Zr₂TaRu₆Zn₃ (Cmmm, no. 65) by HSE12s → density of states within about 0.4 eV of the Fermi level 0.439 states/eV per atom
HfZrRu₂Sb₂ (P-4m2, no. 115), uniaxially strained by +2.4% along [110] by r²SCAN (remark: without LO-TO splitting) → top optical phonon 204 cm-1
Sn₃Si₄Ge₇ (R3m, no. 160) by r²SCAN → lowest optical phonon at the zone centre (negative if imaginary) 33.82 cm⁻¹, mean lattice thermal conductivity at 300 K 24.35 W/(m K), lattice thermal conductivity along the c axis at 300 K 13.80 W/(m K), mean lattice thermal conductivity at 300 K with a single isotope of each element 27.90 W/(m K)
ScHf₂Zr₂ (C2/m, no. 12) by rev-vdW-DF2 → density of states within about 0.4 eV of the Fermi level 1.416 states/eV per atom, energy of mixing from ScZr4 and ScHf4 in the I4/m structure -0.912 meV/atom
Sn₂Pt₂S₆TeSe (Cm, no. 8) by r²SCAN (remark: doubtful: it includes the strain energy of another functional's geometry) → energy of formation -0.46 eV/atom
MgScRh (I4mm) by PBEsol (remark: doubtful) → density of states within about 0.2 eV of the Fermi level 0.303 states/eV per atom, mean Fermi velocity 2.596 10⁵ m/s, Drude plasma energy (along c) 2.306 eV, resistivity times mean free path, ρλ (along c) 35.01 10⁻¹⁶ Ω m²
TlSbF₄ (C2, no. 5), -2% equibiaxial strain in (001) by MACE-MPA-0 (machine-learned potential) → lowest optical phonon at the zone centre (negative if imaginary) 29.82 cm⁻¹
PtRh3 (Pm-3m) by HSE06 → lowest optical phonon at the zone centre (negative if imaginary) 163.1 cm⁻¹
Mg₅S₂SeTe₂ (R3m, no. 160) by PBEsol → mean electron mass 0.22 m_e
GeSi₅ (Imm2, no. 44) by sX-LDA → theoretical smallest direct gap 1.293 eV
MgCd₄Te₅ (I-4m2, no. 119) by sX-LDA → theoretical band gap 1.43 eV
IrCuAl2 (Cmme) by HSE06 → theoretical band gap 0.00 eV
AlInWO₆ (P312, no. 149), -2% equibiaxial strain in (10-10) by PET-OMat-S (machine-learned potential) → energy relative to the unstrained cell 10.70 meV/atom, mean in-plane stress, positive in tension -8.026 GPa
SrCo₂Ga₂ (I4/mmm, no. 139) by PBEsol → energy of formation -0.22 eV/atom
Cd₃Au₂Zn (P4/mmm, no. 123) by PBEsol → lowest optical phonon at the zone centre (negative if imaginary) 47.57 cm⁻¹
Hf2ZrIr6Pt3 (C2/m) by SevenNet-0 (machine-learned potential) → volume 15.9 Å³/atom
Rb₂HfCl₆ (P-3m1, no. 164) by CAM-B3LYP → theoretical band gap 8.53 eV
SiC (Imm2), at 4 GPa by PET-MAD-S 1.6 (machine-learned potential) → lowest optical phonon at the zone centre (negative if imaginary) 334.5 cm⁻¹, mean lattice thermal conductivity at 300 K 247.6 W/(m K), mean lattice thermal conductivity at 300 K with a single isotope of each element 266.0 W/(m K); vs measured: SiC (hexagonal (listed as wurtzite), P63mc) at ambient pressure: thermal conductivity = 4.9 W/(cm K)
CdMn₂SnO₆ (R3, no. 146) by OFR2 (remark: doubtful: it includes the strain energy of another functional's geometry) → energy of formation -1.64 eV/atom
Rb₂Cu₂OSe (Amm2, no. 38) by r2SCAN+D3(BJ) → mean electron mass 0.46 m_e
Y₂SeOF₂ (P4mm, no. 99) by r²SCAN → mean electronic relative permittivity 4.712, long-wavelength refractive index (mean over directions) 2.171
MgMn₂HgTe₄ (Pm, no. 6) by vdW-DF2 (remark: not the ground state) → theoretical band gap 0.21 eV
NbCd₃ (Pm-3m, no. 221) by LDA → density of states within about 0.2 eV of the Fermi level 0.403 states/eV per atom, mean Fermi velocity 4.934 10⁵ m/s
Sn2PbGeSe2Te2 (Pm) by rVV10 → lowest optical phonon at the zone centre (negative if imaginary) 17.81 cm⁻¹
YAl₃O₆ (R-3, no. 148) by PBEsol → elastic Debye temperature 750.0 K
Ga₅P₄Sb (R3m, no. 160) by SCAN (remark: doubtful: the gap is so narrow that the bands may be crossed or inverted) → theoretical smallest direct gap 0.051 eV
TiCo₂Al₃ (P4/mmm, no. 123) by r²SCAN → volume 12.8 Å³/atom
ZnLa₂VO₆ (R-3, no. 148) by HSE06 → volume 12.0 Å³/atom
NbIrZn (Cmcm, no. 63) by HSE06 → density of states within about 0.2 eV of the Fermi level 0.314 states/eV per atom
HgZn₂In₂O₆ (R3m, no. 160) by r²SCAN → volume 13.6 Å³/atom
Cs₃RbNa₂Sb₂ (P3m1, no. 156) by SG4 → bulk modulus 12 GPa
In₇PAs₆ (R3m, no. 160), uniaxially strained by -2% along [11-20] by HISS → theoretical smallest direct gap 0.858 eV, energy relative to the unstrained cell 3.259 meV/atom, uniaxial stress, positive in tension -1.917 GPa